compound & case & method & remark & ΔE$_{des}$ of the etch product [eV] \\
\hline
Cl-covered monoclinic HfO$_{2}$($\bar{1}$11), 9.2 Cl atoms/nm² & reaction Hf(NMe2)2* + 2 Cl* → Hf vacancy + HfCl2(NMe2)2(g) at a top Hf atom (originally bonded to 4 O and 3 Cl), 1.31 nm² cell & RPBE//r2SCAN+rVV10 & not checked against measurements; includes the strain of a crowded layer; may include a rearrangement of the surface & -0.82 \\
surface site with coordination number 5 on α-AlF$_{3}$(01$\bar{1}$2) & reaction AlH2* + F* → Al vacancy + AlH2F(g) at a top Al atom (originally bonded to 5 F), 1.92 nm² cell & ωB97M-V//r2SCAN+rVV10 & not checked against measurements & 4.19 \\
fluorinated β-Ga2O3(010), with 11.6 F per nm² & reaction Ga(NH3)2* + 3 F* → Ga vacancy + GaF3(NH3)2(g) at a top Ga atom (originally bonded to 3 F and 2 O), 1.37 nm² cell & rev-vdW-DF2//r2SCAN+rVV10 & not checked against measurements; a state may be metastable; the surface is metastable, as it has a lower form & 3.77 \\
fluorinated monoclinic HfO2(-111), with 18.3 F per nm² & reaction Hf(hfac)3* + F* → Hf vacancy + HfF(hfac)3(g) at a top Hf atom (originally bonded to already come out onto the surface, 6.3 Å from its site, and has 6 F), in a rebuilt form of the surface, 1.31 nm² cell & HSE06-D3(BJ)//r2SCAN+rVV10 & not checked against measurements; crowded by its periodic images; the surface has many rebuilt forms, and lower ones may exist; the surface is metastable, as it has a lower form & 2.76 \\
(100) surface of HfF$_{4}$ & reaction HfI3* + F* → Hf vacancy + HfFI3(g) at a top Hf atom (originally bonded to 6 F), 1.52 nm² cell & ωB97M-V//r2SCAN+rVV10 & not checked against measurements & 2.98 \\
amorphous Al2O3 with 7.2 F per nm² & reaction Al(OCH3)* + 2 F* → Al vacancy + AlF2(OCH3)(g) at a top Al atom (originally bonded to 2 O and 2 F), 1.11 nm² cell & RPBE//r2SCAN+rVV10 & not checked against measurements; one patch of a glass that a learned potential made; the surface is metastable, as it has a lower form & 1.56 \\
(10$\bar{1}$4) surface of NiCl$_{2}$ & reaction Ni(NH3)2* + 2 Cl* → Ni vacancy + NiCl2(NH3)2(g) at a top Ni atom (originally bonded to 5 Cl), 1.44 nm² cell & HSE06-D3(BJ)//r2SCAN+rVV10 & not checked against measurements; another spin state is close in energy & 2.95 \\
(0001) surface of LaF$_{3}$ & reaction La(CH3COO)3* → La vacancy + La(CH3COO)3(g) at a top La atom (originally bonded to 9 F), 1.33 nm² cell & rev-vdW-DF2//r2SCAN+rVV10 & not checked against measurements & 5.43 \\
(100) surface of HfF$_{4}$ & reaction Hf(tfac)* + 3 F* → Hf vacancy + HfF3(tfac)(g) (tfac = trifluoroacetylacetonate) at a top Hf atom (originally bonded to 6 F), 1.52 nm² cell & ωB97M-V//r2SCAN+rVV10 & not checked against measurements & 4.51 \\